Simulation summary

Compound & Space group & System & Functional & Remark & Energy released on relaxing charge state +2 from the equilibrium geometry of charge state +1 to its own [eV] & SHR in charge state +2, from the geometry of charge state +1 & 1D effective phonon energy ħΩ, charge +2, +2/+1 CCD [meV] & Energy released on relaxing charge state +1 from the equilibrium geometry of charge state +2 to its own [eV] & SHR in charge state +1, from the geometry of charge state +2 & 1D effective phonon energy ħΩ, charge +1, +2/+1 CCD [meV] \\
\hline
α-alumina & #167 & Au dopant on an Al site, net spin 0 μB at charge +2 and 1 μB at charge +1 & DD-r2SCAN & such values missed their lab check & 1.44 & 20 & 64 & 1.57 & 23 & 60 \\